Ag1 In1 S3 Ti1(001) surface (Cmcm), a half-occupied layer of AgInS termination above S | r2SCAN | isotropic surface stress f (tensile positive) 0.6 N/m
FeTi2O5 (Cmcm), (100) surface, ending in FeTi2O5 over FeTi2O5 | r2SCAN+U | isotropic surface stress f (tensile positive) 2.0 N/m
Al5 Ni2 Zr1(114) surface (I4/mmm), 2 Al termination above Ni | r2SCAN | isotropic surface stress f (tensile positive) 2.2 N/m
C4 Ta1 Ti4(110) surface (I4/m), a half-occupied layer of Ta termination above TiC | r2SCAN | isotropic surface stress f (tensile positive) 1.1 N/m
Ba4 Ir2 O9(0001) surface (P-3m1), a half-occupied layer of Ba termination above BaO3 | r2SCAN | isotropic surface stress f (tensile positive) 0.7 N/m
NiPt3 (P63/mmc), (10-10) surface, ending in 2 Pt over NiPt | r2SCAN | isotropic surface stress f (tensile positive) 1.9 N/m
cadmium selenide(10-10) surface (P6_3mc), a half-occupied layer of Cd2Se2 termination above CdSe | r2SCAN+rVV10 | isotropic surface stress f (tensile positive) 0.3 N/m
Ge1 In1 S3(10-13) surface (P-31m), S termination above S, Ge (out of GeS), S (out of GeS), In, S and S | r2SCAN+rVV10 | isotropic surface stress f (tensile positive) 0.2 N/m
Mn1 Nb1 P1(210) surface (Pnma), P termination above Nb | r2SCAN | isotropic surface stress f (tensile positive) 1.3 N/m
Heusler Co2MnSb(100) surface, a half-occupied layer of MnSb termination above 2 Co | r2SCAN | isotropic surface stress f (tensile positive) 2.4 N/m
Gd1 K1 O3 Pd1(001) surface (C2/m), K termination above O | r2SCAN | isotropic surface stress f (tensile positive) 0.0 N/m
GdBe13 (Fm-3c), (110) surface, ending in half a plane of GdBe over Be | r2SCAN | isotropic surface stress f (tensile positive) 1.5 N/m
Au1 Ca1 Pt4(100) surface (F-43m), a half-occupied layer of Au termination above 2 Pt | r2SCAN | isotropic surface stress f (tensile positive) 1.5 N/m
LaCu2Ge2 (I4/mmm), (103) surface, ending in Cu over Ge | r2SCAN | isotropic surface stress f (tensile positive) 0.4 N/m
Al1 Co3 Y3(100) surface (Cmcm), Al1 Co3 Y3 termination above Al1 Co3 Y3 | r2SCAN | isotropic surface stress f (tensile positive) 1.1 N/m
C49 titanium digermanide(131) surface, TiGe termination above 2 Ge | r2SCAN | isotropic surface stress f (tensile positive) 2.9 N/m
C2 Ta2 V1(001) surface (C2/m), V termination above TaC | r2SCAN | isotropic surface stress f (tensile positive) 1.2 N/m
KNaTeO3·3H2O (P31c), (10-10) surface, ending in half a plane of Te2O2 over H | r2SCAN | isotropic surface stress f (tensile positive) 0.0 N/m
Pb1 S2 Ta1(10-10) surface (P6_3/mmc), Ta termination above Pb2S4 | r2SCAN | isotropic surface stress f (tensile positive) 0.2 N/m
Er1 Li1 Se2(10-14) surface (R-3m), Er1 Li1 Se2 termination above Er1 Li1 Se2 | r2SCAN (remark: 4f levels left out) | isotropic surface stress f (tensile positive) 0.7 N/m
Fe7 Sn8(10-1) surface (P2/m), a half-occupied layer of Fe termination above Sn | r2SCAN | isotropic surface stress f (tensile positive) 1.1 N/m
Sc4Ni3Zn (P4/mmm), (101) surface, ending in half a plane of Ni over 2 Sc | r2SCAN | isotropic surface stress f (tensile positive) 1.6 N/m
C4H3KN2O4(001) surface (C2/c), H termination above CO | r2SCAN+rVV10 | isotropic surface stress f (tensile positive) 0.1 N/m
As5 La6 Te1(131) surface (C2/m), As5 La6 Te1 termination above La | r2SCAN+rVV10 | isotropic surface stress f (tensile positive) 1.1 N/m